Simulation summary

| compound | functional | dTS(Cu-C), breaking bond [Å] | ν_imag of the transition state (magnitude, slab frozen) [cm⁻¹] | Bader charge on the adsorbate in the transition state (net) [e] | ZPE difference between transition state and initial state [eV] |
|---|---|---|---|---|---|
| the reaction Cu(cyclo[CCHCHCHCH])(P(CH3)3)* → Cu(P(CH3)3)* + cyclo[CCHCHCHCH]* on Cu(111) | rev-vdW-DF2 | 3.28 | 27 | -0.30 | -0.02 |